First-principles data

At the r²SCAN+U level, AgMnInCl6 (space group P42nm) shows a Curie Weiss temperature of -12 K. At the r²SCAN+U+rVV10 level, RbWCl6 (space group C2/c) shows a Curie Weiss temperature of -1.6 K. According to r²SCAN+U, CrSnTaO6 (space group P-31c) has a Curie Weiss temperature of -12 K. At the r²SCAN+U+rVV10 level, Cs3Cr2Br9 (space group P63/mmc) shows a Curie Weiss temperature of -3.8 K. According to r²SCAN, double perovskite Sr2GdRuO6 has a Curie Weiss temperature of -110 K. According to r²SCAN+rVV10, C18H26CuN4O4 (space group P-1) has a Curie Weiss temperature of -0.41 K. According to r²SCAN, K4OsO4 (space group I4/m) has a Curie Weiss temperature of -13 K. At the r²SCAN level, Sr5Mn2N6 (space group C2/c) shows a Curie Weiss temperature of -487 K.